Computed values

Q: What does vdW-DF2 give for a neutral Al vacancy (next to 1 As and 3 P) in InAl2P2As (P3m1) (24-atom cell) (remark: doubtful: the moment doesn't fit the electron count, so bands are partly filled on this k-mesh)?
A: The net spin moment of the cell is 1.118 μB and the largest spin moment on one atom is 0.341 μB.

Task: estimate the DFT (r2SCAN) result for Se_Cl (next to 1 Ag and 5 Li) in Li4AgCl5 (I4/mmm, no. 139) (20% Se-doped) (remark: doubtful).
Answer: net spin moment of the cell 0.315 μB and largest spin moment on one atom 0.168 μB

Q: What does optB86b-vdW give for neutral Vac_C (site 2 of 2) in C (carbon) (R-3m, no. 166) (simulation box of 36 atoms) (remark: doubtful: the moment doesn't fit the electron count, so bands are partly filled on this k-mesh)?
A: The net spin moment of the cell is 1.553 μB and the largest spin moment on one atom is 0.235 μB.

Q: What does r²SCAN+D3(BJ)-ATM give for neutral Vac_Sn (site 1 of 2) in Sn2GeSiO8 (P2, no. 3) (simulation box of 48 atoms)?
A: The net spin moment of the cell is 4 μB and the largest spin moment on one atom is 0.685 μB.

Task: estimate the SCAN result for neutral Vac_B in MgB2TiO6 (R-3, no. 148) (simulation box of 40 atoms).
Answer: net spin moment of the cell 3 μB and largest spin moment on one atom 0.607 μB

Q: What does LAK give for Bi substituting for Ti (site 1 of 2) in Ti3VO8 (Cmmm) (1 in 6)?
A: The net spin moment of the cell is 1 μB and the largest spin moment on one atom is 0.995 μB.

Q: What does DFT (PBE) give for B_Si in GeSi2O6 (C2, no. 5) (25% B-doped)?
A: The net spin moment of the cell is 1 μB and the largest spin moment on one atom is 0.268 μB.

Q: What does DFT (PBEsol) give for S_N (site 3 of 4) in α-silicon nitride (P31c, no. 159) (1 of 16 replaced)?
A: The net spin moment of the cell is 1 μB and the largest spin moment on one atom is 0.541 μB.

Q: What does DFT (PBEsol) give for neutral Vac_Cd (next to 1 Se and 3 Te) in Cd2SeTe (R3m, no. 160) (simulation box of 28 atoms) (remark: doubtful: the moment doesn't fit the electron count, so bands are partly filled on this k-mesh)?
A: The net spin moment of the cell is 0.746 μB and the largest spin moment on one atom is 0.095 μB.

Q: What does DFT (r2SCAN) give for neutral Vac_Al in Cu2GaAlO4 (C2/m, no. 12) ((10-10)-oriented, in-plane biaxial strain of +2.4%, supercell size 32 atoms)?
A: The net spin moment of the cell is 3 μB and the largest spin moment on one atom is 0.286 μB.

Q: What does DFT (PBEsol) give for Al substituting for C in CO2 (P3121) (1 in 18)?
A: The net spin moment of the cell is 0.996 μB and the largest spin moment on one atom is 0.053 μB.

Task: estimate the DFT (LDA) result for neutral H_i in Ruddlesden–Popper Ba3Zr2O7 (simulation box of 24 atoms) (remark: doubtful).
Answer: net spin moment of the cell 0.333 μB and largest spin moment on one atom 0.115 μB

Task: estimate the DFT (LDA) result for Mn_Zn in CdZnTe2 (P3m1, no. 156) (biaxial ε∥ = +2% on (0001), 25% Mn).
Answer: net spin moment of the cell 5 μB and largest spin moment on one atom 4.150 μB

Task: estimate the DFT (PBEsol) result for N_O in CsO (cesium peroxide) (Immm, no. 71) (1 of 16 replaced).
Answer: net spin moment of the cell 1 μB and largest spin moment on one atom 0.305 μB

Task: estimate the PW91 result for Sn_Sb (next to 1 S) in a sheet of Sb4S3Te3 (1 of 8 replaced) (remark: doubtful).
Answer: net spin moment of the cell 0.333 μB and largest spin moment on one atom 0.056 μB

Q: What does PBEsol+U give for Nb_Ge in Zn2HfGeO6 (R3, no. 146) (1 of 4 replaced)?
A: The net spin moment of the cell is 0.926 μB and the largest spin moment on one atom is 0.604 μB.

Q: What does DFT (PBEsol) give for C_N (next to 4 Al and 2 Sc) in Sc3Al2N5 (Immm, no. 71) (10% C-doped) (remark: doubtful)?
A: The net spin moment of the cell is 0.358 μB and the largest spin moment on one atom is 0.089 μB.

Task: estimate the DFT (PBEsol) result for a neutral Sc interstitial in Sc2O3 (R-3c) (40-atom cell) (remark: doubtful).
Answer: net spin moment of the cell 0.227 μB and largest spin moment on one atom 0.013 μB

Task: estimate the vdW-DF-C09 result for Se_Br in RbKBrI (R3m, no. 160) (1 of 7 replaced).
Answer: net spin moment of the cell 1 μB and largest spin moment on one atom 0.826 μB

Task: estimate the DFT (PBE) result for Mg_Mn (site 2 of 2) in Li2Mn3NbO8 (C2/m, no. 12) (1 of 6 replaced) (remark: doubtful: the moment doesn't fit the electron count, so bands are partly filled on this k-mesh).
Answer: net spin moment of the cell 11.47 μB and largest spin moment on one atom 3.035 μB

Q: What does optB88-vdW give for C_N in Ge3N4 (germanium(IV) nitride) (I-43d, no. 220) (1 of 16 replaced)?
A: The net spin moment of the cell is 1 μB and the largest spin moment on one atom is 0.369 μB.

Q: What does DFT (PBEsol) give for neutral Mg_Si in MgSiO3 (magnesium metasilicate) (C2/m, no. 12) (simulation box of 30 atoms)?
A: The net spin moment of the cell is 2 μB and the largest spin moment on one atom is 0.478 μB.

Q: What does DFT (PBEsol) give for a neutral Mg vacancy (site 3 of 4) in Mg7ZnO8 (Cmmm) (64-atom cell)?
A: The net spin moment of the cell is 1.99 μB and the largest spin moment on one atom is 0.191 μB.

Q: What does revPBE+D3(BJ) give for neutral Vac_I (site 1 of 4) in PbCdI4 (P3m1, no. 156) (simulation box of 24 atoms)?
A: The net spin moment of the cell is 1 μB and the largest spin moment on one atom is 0.232 μB.